Compound; Space group; Case; Functional; Remark; Valence band maximum below the vacuum level [eV]; observed
(001)-oriented B-tantala surface; C2/c; 13.4 Å thick layer; PBEsol; -; 8.44; -
Cd3SSe2; P63mc; (10-10) surface, 7.3 Å film; LDA; -; 5.86; -
diindium tritelluride (In2Te3); R-3c; (0001)-oriented surface, 10.0 Å thick layer; HSE03; doubtful: this k-mesh is coarse for a metal; 5.79; -
(11-20)-oriented BaCa2Br6 surface; P-31m; 7.4 Å thick layer; PBEsol; -; 6.84; -
(010)-oriented InGa2P2Sb surface; Imm2; 8.2 Å thick layer; HSE06; -; 4.70; -
4H-silver(I) iodide; P6_3mc; 2D sheet, 3-layer; HISS; -; 6.71; -
lead hexafluorozirconate (PbZrF6); Cmme; (110)-oriented surface, 15.6 Å thick layer; HSE06; -; 9.46; -
SnS2; I-42d; (110) surface, 10.1 Å film; HSE06; -; 7.32; SnS2 (P-3m1): ionisation energy 6.54 eV
ZrPbO4; I41md; (110) surface, 7.4 Å film; TASK; -; 7.79; -
wurtzite LiBr; P63mc; (10-10) surface, 3.6 Å film; LDA; -; 7.59; -
(110)-oriented Rb2PbO3 surface; Pnma; 7.9 Å thick layer; HSE03; -; 5.02; -
Rb2TeCl2Br4; I4/m; (101) surface, 18.3 Å film; SCAN+rVV10; -; 6.30; -